{"compound": "TiAuIn", "space_group": "F-43m", "method": "DFT-r2SCAN", "formation energy [eV per atom]": -0.38}
{"compound": "TiPdPb", "space_group": "F-43m", "method": "DFT-r2SCAN", "volume [Å³ per atom]": 20.5}
{"compound": "Cs2Rb4Mn2O5", "space_group": "P42/mnm", "method": "r2SCAN+U", "largest atomic moment [μB]": 3.73, "magnetisation [T]": 0.00, "lead of parallel spins over the best other order [meV per magnetic atom]": -39}
{"compound": "NbMo2Ga", "space_group": "P42/mmc", "method": "DFT-r2SCAN", "mean ε2 of the transitions between bands from 800 to 2500 nm": 59.5, "mean absorption of a small sphere in water from 700 to 1350 nm [μm² per μm³]": 3.5, "mean absorption of a small sphere in water from 400 to 700 nm [μm² per μm³]": 8.9}